- NbTaCN in Cm, Cm chemical order, 62% hetero-pairs: DFT-PBE average DOS within approximately ±0.4 eV of the Fermi level 0.504 states/eV per atom, relative energy taking the Cm atomic ordering with 75% unlike-species pairs as zero -0.645 meV atom⁻¹
- Ta6AsP5 in P-62m, uniaxial strain ε = +2% along [0001]: DFT-PBEsol mean atomic volume 15.7 Å³ per atom
- ordered AlP0.5As0.5 in Pm: DFT-PBEsol volumetric mass density 3.058 g/cm^3, average nearest-neighbour interatomic distance 2.402 Å
- ordered Sc0.6Al0.4N in R-3m, uniaxial strain ε = -1.5% along [0001]: DFT-PBEsol a 3.061 Å, unit-cell parameter c 36.78 Å, volumetric mass density 4.321 g/cm^3, average nearest-neighbour interatomic distance 2.139 Å, shortest bond length from Al to its first coordination sphere 2.083 Å, longest center-to-vertex distance in the Al coordination polyhedron 2.105 Å
- zinc-blende NbN in F-43m: DFT-PBEsol average DOS within approximately ±0.2 eV of the Fermi level 0.642 states/eV per atom, average electron speed at the Fermi level 3.934 10⁵ m/s
- ordered Mg0.5Zn0.5O in P4/mmm, under uniaxial strain of -2.4% in the [110] direction, other dimensions fixed: PET-OMAD-S+D3(BJ) (machine-learned potential) elastic strain energy 5.660 meV atom⁻¹, stress along the uniaxial loading direction (positive for tension) -8.363 GPa
- RuV3CN3 in P3m1: DFT-PBEsol mean atomic volume 8.8 Å³ per atom
- Al2InYN4 in P2/m: PET-MAD-S 1.6 (machine-learned potential) mean atomic volume 10.8 Å³ per atom
- GaAl3O6 in R-3, R-3 order with 50% unlike pairs: DFT-PBEsol formation energy -2.84 eV per atom
- Lu2MgO4 in I4/mmm, constrained to the MgSc2O4 lattice: DFT-PBE hole eff. mass (directional harmonic avg.) 1.209 m_e
- PbSnTl2I6 in P4/mmm: rSCAN calculated direct gap Eg,dir 0.661 eV
- CrNaSe2 in R-3m, (0001) plane strained biaxially by +1%: DFT (LDA) maximum site-projected spin moment 2.894 Bohr magnetons, elastic strain energy 1.423 meV atom⁻¹, half-trace of the in-plane stress tensor (compression negative) 1.210 GPa [observed: unstrained CrNaSe2 (R-3m): ordered moment = 2.3 μB (for Cr, neutron diffraction)]
- MoTe2, sheet, biaxial strain ε∥ = +1.5%: DFT-PBE WF 4.55 eV
- ScInGa2O6 in R3, R3 order with 75% unlike pairs: DFT-PBEsol relative energy taking the R3 atomic ordering with 25% unlike-species pairs as zero 15.37 meV atom⁻¹
- Ni3CoSi8 in Pm-3m, (111) plane strained biaxially by -0.5%: GFN1-xTB (tight binding) elastic strain energy 0.255 meV atom⁻¹, half-trace of the in-plane stress tensor (compression negative) -0.672 GPa
- ordered Sn0.25Si0.25Ge0.5 in R3m, (0001) plane strained biaxially by +1.6%: DFT (LDA) a 4.152 Å, unit-cell parameter c 39.91 Å, volumetric mass density 4.884 g/cm^3, average nearest-neighbour interatomic distance 2.471 Å, shortest bond length from Ge to its first coordination sphere 2.378 Å, longest center-to-vertex distance in the Ge coordination polyhedron 2.629 Å